DFT results

With ωB97X-D3(BJ), we obtain for gaseous IrCp(PH3)⁻ (doublet, anion of: (cyclopentadienyl)(phosphine)iridium) a Hirshfeld charge on the Ir atom of -0.27 e, a Hirshfeld charge on the cyclopentadienyl ligand of -0.52 e, a Hirshfeld charge on the phosphine ligand of -0.21 e, a Hirshfeld spin population on the Ir atom of 0.75, a Hirshfeld spin population on the cyclopentadienyl ligand of 0.15 and a Hirshfeld spin population on the phosphine ligand of 0.11.

With r²SCAN+rVV10, we obtain for anatase TiO2 with 2 Sc for Ti and 2 Cl for O in 8 formula units (lowest arrangement found, stress-free, space group P1) (remark: not checked against measurements) a shortest lattice constant of 3.798 Å, a middle lattice constant of 3.825 Å, a longest lattice constant of 11.444 Å, a volume per formula unit of 41.03 Å³ and a largest displacement from an ideal site of 1.06 Å.

With PBE0-D3(BJ)//ωB97X-D3(BJ), we obtain for the gas-phase electron-impact dissociative ionization W(OH)4 + e⁻ → OH⁺ + W(OH)3 + 2e⁻ (remark: not checked against measurements; a ground state's spin is unsure) a thermochemical threshold energy at 0 K of 17.18 eV.

With ωB97M-V//ωB97X-D3(BJ), we obtain for gaseous Al(dmae) (name: (2-dimethylaminoethoxo)aluminium) a ground-state spin multiplicity of 1.

With harmonic transition-state theory on rev-vdW-DF2, we obtain for the reaction Mo((CH3)3CN)2(N(CH3)2)* → Mo((CH3)3CN)(N(CH3)2)* + (CH3)3CN* on Mo/N-terminated β-Mo2N(001) (remark: this method missed its lab check on barriers; the program warned about an electronic state; the barrier may be too low, as DFT didn't follow the whole path) a log10 of the forward rate constant in s⁻¹ (200 °C) of 1.6, a log10 of the forward rate constant in s⁻¹ (300 °C) of 3.6, a log10 of the forward rate constant in s⁻¹ (400 °C) of 5.0 and a log10 of the backward rate constant in s⁻¹ (300 °C, per site at unit coverages) of 1.7.

With r²SCAN+rVV10, we obtain for Hf0.5Zr0.5O2:Gd (6.25 cat%) in the monoclinic P21/c phase with compensating V_O on 1.56% of sites (coherent with the (001) plane of the polar phase at 0% biaxial strain, in its own most stable orientation, one SQS supercell (Hf15Zr15Gd2O63)) (remark: not checked against measurements) an energy relative to the polar Pca21 film of -16.1 meV per formula unit.

With r²SCAN+rVV10, we obtain for EtCOOH adsorbed on bare cubic TaN(100), distorted (molecularly adsorbed at 0.65 per nm²) (remark: the thin slab distorts; the surface is metastable, as it has a lower form; at best metastable, as a reacted form is lower in r2SCAN+rVV10) a deformation energy of the surface of 0.39 eV, a deformation energy of the adsorbate of 2.64 eV, an interaction energy of the deformed adsorbate and surface of -5.18 eV and a nonlocal dispersion term of the adsorption energy of -0.46 eV.

With GGA-PBEsol, we obtain for interstitial O at the 52.2° Σ75 asymmetric GB in bcc W with (3 -4 0)/(2 -11 10) planes (MLFF-screened site, rank 1 out of 117 counting from the most stable, areal solute concentration 0.66 atoms/nm²) (remark: not checked against measurements) a segregation energy from its most stable site in bulk W (negative if bound) of -3.58 eV.